LuAl3O6 (R3) by PBE -> density 5.951 g/cm³, mean distance to the nearest neighbour 1.915 Å, lattice constant a 5.040 Å, lattice constant c 13.39 Å, mean distance from the Lu site to its 6 nearest neighbours 2.246 Å